Task: estimate the r2SCAN result for a neutral interstitial Cu atom in rhombohedral Ni5 O8 (R-3m, #166) (simulation box of 26 atoms) (remark: doubtful).
Answer: density of states N(E) averaged over approximately EF ± 0.4 eV 0.208 states/eV per atom, spin polarisation in the vicinity of the Fermi level 81.22 %, total spin magnetic moment of the cell 9 μ_B and maximum site-projected spin moment 1.646 μ_B

Task: estimate the PBEsol result for a Ni atom occupying an Au lattice site in tetragonal Au1 Cr1 Pt6 (P4/mmm, #123) (substitution level 1/4).
Answer: density of states N(E) averaged over approximately EF ± 0.4 eV 1.163 states/eV per atom, spin polarisation in the vicinity of the Fermi level 26.12 %, total spin magnetic moment of the cell 8.852 μ_B and maximum site-projected spin moment 2.210 μ_B